Computed values

Au1 Ge1 Mn1 (P4/nmm, no. 129) by r2SCAN => formation energy per atom -0.02 eV/atom
Be3 Cu1 Na2 P3 (Imm2, no. 44) by PBE => formation energy per atom -0.33 eV/atom